Calculated properties

- monoclinic AgRh<sub>2</sub>Mn<sub>7</sub>O<sub>12</sub> [C2]: PBE+U unit-cell parameter a 10.62 Å, b-axis length 9.132 Å, lattice constant c 5.520 Å, lattice parameter β (conventional cell) 100.2 deg
- monoclinic ZnCd<sub>3</sub>Se<sub>4</sub> [Pm]: CHGNet 0.3.0 (machine-learned potential) lowest zone-center optical phonon frequency (negative if imaginary) 18.63 cm⁻¹
- monoclinic Co<sub>8</sub>GeSi<sub>3</sub> [Pm]: PET-OMat-S (machine-learned potential) E<sub>form</sub> -0.4 eV per atom
- trigonal MoWTaP<sub>3</sub> [P3m1]: r²SCAN average volume per atom 15 Å³/atom